When cadmium indium selenide (I41/amd) is calculated with r2SCAN, the lattice constant a is 8.090 Å and the lattice constant c is 11.44 Å.
We ran PBEsol on a (100) film of Pd4Au4Bi (about 9 Å thick (on the ordered crystal's own axes)) and found that its lattice constant a is 3.967 Å, its b is 8.699 Å, its mean NN distance is 2.769 Å and its vertical distance between the top and bottom atoms is 6.990 Å.
When Ca5AuZn4 (P4/mmm) is calculated with r2SCAN, the lattice constant a is 3.628 Å and the lattice constant c is 18.41 Å.
When Cs2Sr2STe2 (C2/m) is calculated with r2SCAN, the lattice constant a is 16.73 Å, the b is 5.159 Å, the lattice constant c is 8.932 Å, the ρ is 3.682 g/cm3, the mean NN distance is 3.148 Å and the β angle of the conventional unit cell is 121.6 degrees.
We ran HSE06 on phosphorus replacing oxygen (site 2 of 3) in double perovskite calcium orthotellurate (1 of 24 replaced) and found that its lattice constant a is 5.638 Å, its b is 5.927 Å, its lattice constant c is 9.805 Å, its mean separation between the doped site and its nearest neighbour (NN) is 2.334 Å and its relative change in mean atomic volume is 3.858 %.
We ran r²SCAN+D3(BJ) on Ag2RhBr6 (P-31m) and found that its lattice constant a is 6.779 Å and its lattice constant c is 6.023 Å.
We ran HSE06 on Na3Ba3Sb2Bi (P-62m) and found that its lattice constant a is 8.566 Å, its lattice constant c is 5.081 Å, its ρ is 4.801 g/cm3, its mean NN distance is 3.397 Å and its avg. distance from Ba to its 15 NNs is 3.975 Å.
We ran r²SCAN+D3(BJ) on antimony replacing tellurium (3-fold site) in alpha-bismuth telluride (1 of 21 replaced) and found that its lattice constant a is 4.392 Å, its lattice constant c is 31.15 Å, its average nearest-neighbor distance at the 3-coordinate dopant site is 3.018 Å and its relative change in mean atomic volume is -1.509 %.
We ran r2SCAN on LiRaAgAs2 (I-4m2) and found that its lattice constant a is 4.683 Å, its lattice constant c is 10.81 Å, its ρ is 6.871 g/cm3, its mean NN distance is 2.838 Å and its closest atom–atom distance is 2.585 Å.
When Lu substituting for Y in Y2Pt3AlSi4 (P-4m2) (1 in 8) is calculated with r2SCAN, the lattice constant a is 4.039 Å, the lattice constant c is 10.48 Å, the average nearest-neighbor distance at the 16-coordinate dopant site is 3.193 Å and the relative change in mean atomic volume is -0.362 %.
We ran r2SCAN on titanium trialuminide (I4/mmm) and found that its lattice constant a is 3.852 Å and its lattice constant c is 33.58 Å.
We ran r2SCAN on iridium replacing zinc in zincblende zinc sulfide (F-43m) (1 of 16 replaced) and found that its lattice constant a is 5.389 Å, its average nearest-neighbor distance at the 4-coordinate dopant site is 2.359 Å and its relative change in mean atomic volume is 0.247 %.